First-principles data

Compound  Space group  Theory  Result
Pb₂Sb₂Te₅  P3̄m1  r2SCAN+rVV10 shifted to the HSE06 gap  refractive index at 589 nm (E ⊥ c) 5.45; nc(589 nm) 7.50
La₃YSe₆  R3̄  r2SCAN+rVV10 shifted to the HSE06 gap  refractive index at 589 nm (E ⊥ c) 2.61; nc(589 nm) 2.56
Cu₂SiO₃  Cmc2₁  r2SCAN shifted to the HSE06 gap  RI at 589 nm (along a) 1.90; refractive index for 589 nm light polarised parallel to the b-axis 2.09; nc(589 nm) 2.07
Sr₂CuO₂Br₂  I4/mmm  r2SCAN+rVV10 shifted to the HSE06 gap  refractive index at 589 nm (E ⊥ c) 2.21; nc(589 nm) 1.88
NaTlCoCl4  P21/m  r2SCAN+U+rVV10 shifted to the HSE06 gap  refractive index for 589 nm light polarised parallel to the b-axis 1.82; n (λ = 589 nm, E at 4° to a) 1.83; refractive index at 589 nm for light polarized nearly perpendicular to the ab plane 1.88
RhBrCl2  C2/m  r2SCAN+rVV10 shifted to the HSE06 gap  nc(589 nm) 2.35; refractive index along a* (λ = 589 nm) 2.56; refractive index for 589 nm light polarised parallel to the b-axis 2.64
Cs₂MnCl₄F₂  I4/mmm  r2SCAN+U+rVV10 shifted to the HSE06 gap  refractive index at 589 nm (E ⊥ c) 2.11; nc(589 nm) 1.70
Mg3VI8  R-3m  r2SCAN+U+rVV10 shifted to the HSE06 gap  refractive index at 589 nm (E ⊥ c) 2.12; nc(589 nm) 2.06
LiTl3Ce2S6  C2/m  r2SCAN+rVV10 shifted to the HSE06 gap  refractive index for 589 nm light polarised parallel to the b-axis 3.41; n (λ = 589 nm, E at 9° to a) 3.41; refractive index at 589 nm for light polarized nearly perpendicular to the ab plane 3.45
C12H6O2Br4  C2  r2SCAN+rVV10 shifted to the HSE06 gap  refractive index for 589 nm light polarised parallel to the b-axis 1.71; refractive index at 589 nm for light polarized nearly perpendicular to the ab plane 2.05; n (λ = 589 nm, E at 6° to a) 2.12
CaTi₂O₄  Pnma  r2SCAN+U shifted to the HSE06 gap  RI at 589 nm (along a) 2.20; refractive index for 589 nm light polarised parallel to the b-axis 2.25; nc(589 nm) 2.34
Li₂UV₂S₆  C2/m  r2SCAN shifted to the HSE06 gap  refractive index for 589 nm light polarised parallel to the b-axis 2.70; refractive index at 589 nm for light polarized nearly perpendicular to the ab plane 2.72; n (λ = 589 nm, E at 6° to a) 4.42